Zr2MoRh intermetallic (Fm-3m, #225), (110) slab, 9.2 Å thick film / r2SCAN / density of states within about 0.2 eV of the Fermi energy 0.970 states/eV per atom
PdAu8 intermetallic, (110) slab, around 12 Å thick, {100} surface in the parent cubic setting, substitutional Pt on the outermost Au sites / SOGGA / density of states within about 0.2 eV of the Fermi energy 1.187 states/eV per atom
HfIrCuAl intermetallic (F-43m, #216) / r²SCAN-L / density of states within about 0.2 eV of the Fermi energy 0.591 states/eV per atom / mean carrier speed at the Fermi energy 4.225 10⁵ m/s
AuSn2Sb (R-3m) / r²SCAN+SOC / density of states within about 0.2 eV of the Fermi energy 0.395 states/eV per atom / mean carrier speed at the Fermi energy 9.926 10⁵ m/s
La2AgIn3 (P3m1), (11-20) surface, 9.8 Å film / MGGAC / density of states within about 0.2 eV of the Fermi energy 0.691 states/eV per atom
PuRh3 intermetallic (Pm-3m, #221), (111) slab, 4.5 Å thick film / rev-vdW-DF2 / density of states within about 0.2 eV of the Fermi energy 4.260 states/eV per atom
Ti3Ir intermetallic (Fm-3m, #225), (110) slab, 4.4 Å thick film / rMS-RPBEl / density of states within about 0.2 eV of the Fermi energy 1.738 states/eV per atom
MoRh2Al intermetallic (P4/mmm, #123) / HSE06 / density of states within about 0.2 eV of the Fermi energy 0.228 states/eV per atom / mean carrier speed at the Fermi energy 8.047 10⁵ m/s